Calculated properties

crystal; symmetry; system; theory; remark; result
amorphous SiO2 with 4.1×10¹⁴ OH/cm²; -; "reaction O-H* + Hf(MeCp)2Me(OMe) → O-Hf(MeCp)2(OMe)* + CH4 (Hf(MeCp)2Me(OMe) = methoxo(methyl)bis(methylcyclopentadienyl)hafnium) at a full inhibitor layer of butylphosphonic acid (bound by BuPO3H2 + OH* → PC4H10O3* + H2O; 3.4 per nm²), less one molecule per cell,, 10 Pa gas pressure, 1.45 nm² cell"; transition-state theory on r2SCAN+rVV10; "not checked against measurements; a spectator ligand has slipped on or left its metal; one patch of a glass that a learned potential made; the slab has a lower form; with estimated vibrations"; "log₁₀ of the Arrhenius prefactor for the surface reaction starting from the adsorbed state, in s⁻¹, at 250 °C 11.2; log10(k/s⁻¹) from the adsorbed state at 250 °C -1.4"
hydroxylated α-Al2O3(0001), with 15.3 bridging OH per nm²; -; Al atom (bonded to 3 O and Al of the surface) of the adsorbed product of the step O-H* + (O)2AlCl* → (O)3Al* + HCl (earlier: AlCl3 monomer binds at O-H and loses Cl as HCl, then the grafted group loses Cl as HCl to another O-H), coverage 0.73 per nm²; r2SCAN ΔSCF on r2SCAN+rVV10 geometries; "not checked against measurements; the product may have lower forms"; "aluminum 2p3/2 core-electron binding energy shift (ΔCEBE) from Al bonded to 3 Cl in gaseous AlCl3 -5.21 eV; Al 2p3/2 XPS shift due to initial-state effects, relative to Al with 3 bonded Cl neighbors in AlCl3 vapor -4.32 eV; final-state contribution to the Al 2p3/2 core-level shift relative to Al bonded to 3 Cl in gas-phase AlCl3 -0.89 eV"
gaseous MoO2(CH2SiH2CH2SiH2Br)Br; -; -; ωB97X-D3(BJ); -; permanent electric dipole moment (μ) 3.34 D
pristine (100) surface of TiN; -; "(1-ethyl-1,4-cyclohexadiene)(ethylbenzene)ruthenium adsorbed on a full inhibitor layer of bis(dimethylamino)dimethylsilane (bound by SiMe2(NMe2)2 → SiC4H12N* + C2H6N*; 1.1 per nm²), supercell area of 1.78 nm²"; r2SCAN+rVV10; its electronic state is in doubt; "nearest-neighbour distance from the molecule's H to surface Ti 3.14 Å; z-position of the precursor Ru relative to the top heavy atom of the undisturbed layer 2.7 Å; net charge of the adsorbed molecule by Bader charge analysis -0.03 e"
amorphous InGaZnO4 of low density (4.75 g/cm³); -; Zn atom (bonded to 4 O at 1.88 to 2.06 Å), defect-free, quenched sample 8; LAK on r2SCAN geometries; "such values missed their lab check; a learned potential made the glass"; nuclear quadrupole coupling constant C_Q of ⁶⁷Zn 29.1 MHz
Ru; P6_3/mmc; freestanding (11-20) thin film (t = 0.27 nm), 2-atomic-layer-thick film; PBEsol on rescaled r2SCAN geometries; not checked against measurements; "energy per atom relative to the bulk crystal at 0 K 2.036 eV atom⁻¹; energy relative to bulk, normalised to the nominal surface area (T = 0 K) 3.30 J m-2"
zinc-blende BAs; -; Ru_i center; DD-RSH-CAM; -; "nearest-neighbour Ru–B distance, charge state +1 1.97 Å; nearest-neighbour Ru–B distance, charge state 0 2.14 Å; nearest-neighbour Ru–B distance, charge state -1 2.13 Å"
β-Si3N4; P6_3/m; B_Si-v_N associate, charge -1, spin 1/2, on the N site with 3 Si at a mean 1.73 Å, about Cs symmetry, nucleus: B with 3 N at 1.47 to 1.50 Å, part of the defect, 3.37 Å from the atom with the most spin; HSE06; this charge is never the stable one; "CQ(¹¹B) 3.38 MHz; asymmetry of the EFG tensor 0.02; net unpaired spin inside the atomic Voronoi polyhedron 0.011 electrons; atomic p spin population ρp (PAW sphere) 0.001 electrons"
free-standing HfO2 slab (parent phase: monoclinic P21/c, orientation: (-101), cation layers: 8); -; 4 H2O adsorbed on each surface per 35 Å² cell; r2SCAN+rVV10; "not checked against measurements; some molecules are loosely bound and turn easily; sensitive to the arrangement of H; the k-mesh can miss a band edge"; "IP (average of both sides) 6.13 eV; electron affinity χ (two-surface average) 1.49 eV; calculated E_gap (counting any surface states) 4.64 eV"
amorphous In-Ga-Zn oxide (In:Ga:Zn = 1:2:1); -; O atom (neighbours Ga at 1.86 Å (which has 5 O), In at 2.08 Å (5 O), In at 2.08 Å (5 O)), defect-free, quenched sample 2; LAK ΔSCF on r2SCAN geometries; "not checked against measurements; a learned potential made the glass"; O 1s BE shift vs. mean O BE of the defect-free film -0.40 eV
clean (110) surface of tungsten in comparison with amorphous Al2O3 bearing 7.2 OH per square nanometer; -; "initial uptake of tetrakis(dimethylamido)hafnium after the inhibitor bis(dimethylamino)dimethylsilane (100 Pa; a full layer wherever it stays), precursor pressure at the surface 10 Pa"; transition-state theory on optB88-vdW//r2SCAN+rVV10 (no better than guessing on published processes); "r2SCAN+rVV10 missed its lab check on sticking probabilities; first steps on ideal surfaces, not a film's selectivity; one patch of a glass that a learned potential made; the slab has a lower form; this approach missed its lab check on selectivity; uptake on W(110) may be too high"; log10 uptake rate on W(110) minus log10 uptake rate on Al2O3 at 150 °C -13.7
scission of surface-bound CH3C into surface-bound CH3 and a carbon adatom on Mo(111); -; -; RPBE//rev-vdW-DF2; -; activation barrier relative to the adsorbed reactant 0.97 eV